r²SCAN+rVV10 run on free-standing Hf₀.₅Zr₀.₅O₂ slab (parent phase: polar orthorhombic Pca21, orientation: (101), cation layers: 8), P ∥ c, alternating Hf/Zr planes, 1×2 cell, 3 OH⁻ (+ face) and 3 H⁺ (− face) adsorbed per 74 Å² (remark: not checked against measurements) finished: cation layer 7–8 spacing change vs. bulk (layer 1 at the positive polar face) = -7.4 %
r²SCAN+rVV10 run on free-standing HfO₂ slab (parent phase: polar orthorhombic Pca21, orientation: (111), cation layers: 8), bulk polarization along c, pristine surfaces (remark: this method missed its lab check) finished: cation layer 7–8 spacing change vs. bulk (layer 1 at the positive polar face) = 0.2 %